| Formula | Case | Functional | Remark | Result |
|---|---|---|---|---|
| near-interface H interstitial in the o-HfO₂(100)/a-Al₂O₃ stack | 6.3 Å from interface 2 on the orthorhombic HfO₂ side, q = +1: bonded to 1 O, q = -1: bonded to 2 Hf | r²SCAN | one site in one model; its depth differs with its charge; the same calculation in HSE06 missed its lab check | transition level above valence band of orthorhombic HfO2 (+1/-1) 3.20 eV |
| an O vacancy with 2 La in place of 2 Hf beside it near the interface of orthorhombic HfO2(100) on amorphous SiO2 | 0.3 Å into the orthorhombic HfO2 from interface 1 | HSE06 | one site in one model; a metastable level; this method missed its lab check | transition level above valence band of orthorhombic HfO2 (+1/0) 1.14 eV; transition level above valence band of orthorhombic HfO2 (0/-1) 4.91 eV; transition level above valence band of orthorhombic HfO2 (-1/-2) 4.71 eV |